Computed values

According to r²SCAN+rVV10, a top Cu atom (originally bonded to 4 Cl) carrying 2 OiPr (the surface has 2 Cl fewer) on CuCl$_{2}$(001) slab (1.67 nm^2 surface supercell) (remark: a lower magnetic state may exist; a state may be metastable) has a Bader charge on Cu of 1.11 e, an overall QTAIM (Bader) charge of the ligands of -1.04 e, an outward displacement of the Cu atom of 0.41 angstrom, a d$_{min}$(Cu–surface) of 2.33 angstrom and a number of remaining Cu–surface bonds of 2.